Simulation summary

At the RPA@r2SCAN level, ordered Zn$_{0.5}$Cd$_{0.5}$S in P4/mmm, No. 123 (remark: doubtful: the cell and its end members may not have kept one structure) shows an energy of mixing from CdS and ZnS in the Fm-3m structure of 50.27 meV/atom.